Calculated properties

Crystal & Space group & Method & Remark & Energy of formation [eV per atom] \\
\hline
hexagonal Sn2ZnNiU2 & P-6m2 & GGA-PBEsol & - & -0.06 \\
rhombohedral Ga2In5PSb6 & R3m & r²SCAN & - & -0.23 \\
orthorhombic NiLa2Se4 & Fmmm & DFT-LDA & doubtful: it includes the strain energy of another functional's geometry & -1.40 \\
triclinic BiPd4InSb2 & P1 & r²SCAN & - & -0.44 \\
monoclinic Sc3Y3AsS5 & Cm & HSE & - & -2.04 \\
orthorhombic PInO3 & Pnma & SevenNet-l3i5 (machine-learned potential) & - & -1.61 \\
tetragonal CuAgCa2S2F2 & P-4m2 & PET-MAD-S 1.6 (machine-learned potential) & - & -2.24 \\
orthorhombic Ag2Ir2Ca3SrN2 & Pmna & HSE & doubtful: it includes the strain energy of another functional's geometry & -0.52 \\